First-principles data

When aq. HO2⁻ oxidation of Si(SiH3)(OH)2-SiH3 (Si-Si bond, Si cluster model) (with 2 extra water molecules treated explicitly, 1 mol L⁻¹ etchant, oxidation via a multistep mechanism) is calculated with DLPNO-CCSD(T)/CBS//B3LYP-D4 plus ωB97M-V/SMD solvation (remark: this method missed its lab check; the change with temperature is unreliable), the log10 of the per-bond transition state theory rate in s⁻¹ at 80 °C in 1 M etchant is 8.7.